Simulation summary

MgCdWGeO<sub>6</sub> in R3; r²SCAN; directionally averaged hole effective mass (harmonic mean) 1.875 mₑ
SrCaTi<sub>2</sub>O<sub>6</sub> in I-42m, -3.6% biaxial strain in the (001) plane; r2SCAN+D3(BJ)-ATM; directionally averaged hole effective mass (harmonic mean) 0.883 mₑ; E<sub>strain</sub> 32.93 meV per atom; average in-plane normal stress (+ tensile, − compressive) -13.37 GPa
AgLi<sub>3</sub>H<sub>8</sub>N<sub>4</sub> in I-4; AM05 (remark: doubtful); directionally averaged hole effective mass (harmonic mean) 2.507 mₑ
ordered PbZnSe0.5S0.5Te in P3m1, no. 156; GGA-PBEsol; directionally averaged hole effective mass (harmonic mean) 0.489 mₑ
ordered Al0.5In0.5GaS3 in R3, no. 146; GGA-PBEsol; directionally averaged hole effective mass (harmonic mean) 0.606 mₑ
Mg<sub>2</sub>Zn<sub>2</sub>SeTe<sub>3</sub> in Pm, +1% biaxial strain in the (001) plane; PBE+D3; directionally averaged hole effective mass (harmonic mean) 0.271 mₑ
Cu2PbO2 in C2/c, -2.25% biaxial strain in the (010) plane, other dimensions held; DFT-LDA (remark: doubtful: the gap is so narrow that the bands may be inverted); directionally averaged hole effective mass (harmonic mean) 1.232 mₑ
Ge<sub>2</sub>SSe<sub>3</sub> in C2; revPBE (remark: doubtful); directionally averaged hole effective mass (harmonic mean) 1.421 mₑ
Cd<sub>4</sub>P<sub>6</sub>ICl in C2, +0.8% biaxial strain in the (010) plane; GLLB-SC; directionally averaged hole effective mass (harmonic mean) 0.569 mₑ
SnPtS4 in P2/m; PBE+D3(BJ); directionally averaged hole effective mass (harmonic mean) 0.496 mₑ; VRH shear modulus G 30.11 GPa; Hill-averaged Young's modulus 73.83 GPa; VRH Poisson's ratio 0.226
H4SnN2F2 in C2/m, +2.25% shear strain between [001] and [010]; DFT-LDA (remark: doubtful); directionally averaged hole effective mass (harmonic mean) 0.965 mₑ
SiGe5N8 in Pm, -1% uniaxial strain along [010]; DFT-LDA (remark: doubtful); directionally averaged hole effective mass (harmonic mean) 4.375 mₑ
Sc<sub>3</sub>In<sub>3</sub>AlN<sub>7</sub> in Cm; GGA-PBE; directionally averaged hole effective mass (harmonic mean) 0.736 mₑ
zinc telluride in F-43m; AM05; directionally averaged hole effective mass (harmonic mean) 0.187 mₑ [expt.: hole mass 0.6 m_e (300 K)]
Ga2Al2P3As in Pm, +3.6% biaxial strain in the (100) plane, other dimensions held; GGA-PBEsol; directionally averaged hole effective mass (harmonic mean) 0.215 mₑ; E<sub>strain</sub> 31.38 meV per atom; average in-plane normal stress (+ tensile, − compressive) 6.266 GPa
VCoSi in F-43m; GGA-PBE; directionally averaged hole effective mass (harmonic mean) 0.718 mₑ
Na<sub>3</sub>LiNb<sub>4</sub>O<sub>12</sub> in C2, +1.5% biaxial strain in the (001) plane, other dimensions held; r²SCAN (remark: doubtful); directionally averaged hole effective mass (harmonic mean) 2.908 mₑ
Zn2GaAl3O8 in Cm, -4.5% biaxial strain in the (010) plane; PBE+D4 (remark: doubtful); directionally averaged hole effective mass (harmonic mean) 1.640 mₑ
InAl<sub>5</sub>P<sub>6</sub> in Pmm2; r²SCAN; directionally averaged hole effective mass (harmonic mean) 0.460 mₑ; VRH shear modulus G 48.27 GPa; Hill-averaged Young's modulus 122.1 GPa; VRH Poisson's ratio 0.265; empirical Vickers hardness estimate 7.289 GPa
WMoO<sub>6</sub> in P2<sub>1</sub>/m, -1% uniaxial strain along [001]; GGA-PBE; directionally averaged hole effective mass (harmonic mean) 1.738 mₑ
GaAl3O6 in Cm; DFT-LDA; directionally averaged hole effective mass (harmonic mean) 3.872 mₑ
GeSiS<sub>2</sub>Se<sub>2</sub> in C2; PW91 (remark: doubtful); directionally averaged hole effective mass (harmonic mean) 1.060 mₑ
rhombohedral barium titanium oxide, +0.8% biaxial strain in the (10-10) plane; WC (remark: doubtful); directionally averaged hole effective mass (harmonic mean) 1.181 mₑ
cubic Cs2NaBiF6 in Fm-3m, with the lattice vectors of Cs2CuBiF6; GGA-PBEsol; directionally averaged hole effective mass (harmonic mean) 5.334 mₑ
Al<sub>3</sub>As<sub>2</sub>Sb in P3m1; DFT-LDA; directionally averaged hole effective mass (harmonic mean) 0.279 mₑ
Cu<sub>2</sub>TaNbO<sub>6</sub> in R3, at 6 GPa; GGA-PBE (remark: doubtful); directionally averaged hole effective mass (harmonic mean) 2.212 mₑ
HfPtS<sub>4</sub> in P3m1; LDA+SOC; directionally averaged hole effective mass (harmonic mean) 1.149 mₑ
InGaS<sub>2</sub> in P-6m2; DFT-LDA; directionally averaged hole effective mass (harmonic mean) 0.293 mₑ
Ge5SiP6, sheet; GGA-PBE; directionally averaged hole effective mass (harmonic mean) 0.385 mₑ
Bi<sub>3</sub>InS<sub>3</sub>Se<sub>3</sub> in R3m, +2% biaxial strain in the (001) plane; revPBE+D3(BJ); directionally averaged hole effective mass (harmonic mean) 0.635 mₑ
SnSi<sub>4</sub>C<sub>5</sub> in P3m1, -3% uniaxial strain along [1-100], other dimensions held; GFN1-xTB (tight binding); directionally averaged hole effective mass (harmonic mean) 1.114 mₑ; E<sub>strain</sub> 13.62 meV per atom; uniaxial stress (tension positive) -12.76 GPa
thortveitite-type YDS, +1.12% shear strain between [010] and [100]; r²SCAN (remark: doubtful: the differences between the cells may be largely numerical noise or rounding); directionally averaged hole effective mass (harmonic mean) 2.696 mₑ